Computed values

formula; space group; functional; net moment [μB per atom]
KSbTeO6; P-31c; DFT-HSE06; 0.00